DFT results

| crystal | space group | theory | result |
|---|---|---|---|
| K2AgBi | Cmcm | r²SCAN+rVV10 | G 9.4 GPa; E 24.3 GPa |
| Ta5Al3C | P63/mcm | PBE | density 11.78 g/cm³; signed distance to the hull of all other phases (positive above) 39 meV/atom; cohesive energy 6.89 eV atom⁻¹; DOS(EF) 0.33 per eV per atom |
| Li2TeI4 | Cmcm | r²SCAN+D4 | atomic volume 38 A^3/atom |
| TlReCl6 | F-43m | r²SCAN | largest atomic magnetic moment 1.24 μ_B; μ_0M_s 0.10 T; magnitude of the spin polarization at the Fermi level 100 %; energy by which FM order is favored over the best competing order 41 meV per magnetic atom |
| MnPdGa | P63/mmc | r²SCAN+rVV10 | formation energy per atom -0.5 eV atom⁻¹ |
| GdAg6In | Fm-3m | r²SCAN | density 9.83 g/cm³; signed distance to the hull of all other phases (positive above) 203 meV/atom; cohesive energy 2.94 eV atom⁻¹; DOS(EF) 0.35 per eV per atom |
| LiEuAs | Pnma | r²SCAN+rVV10 | net magnetic moment μ 2.3 μB per atom |
| K3AlAs2O6 | P-3m1 | r²SCAN | net magnetic moment μ 0.0 μB per atom |